Simulation summary

| compound | symmetry | functional | remark | Frohlich coupling (hole) | Frohlich coupling (electron) |
|---|---|---|---|---|---|
| Pr2(C2O4)(HPO3)2·4H2O | P-1, triclinic | r²SCAN | The zero-point shift is larger than 1.5 eV, far beyond any that we have tested, so it's doubtful; By 300 K the gap moves by over half of itself, which is too much for a theory of second order | 20 | 16 |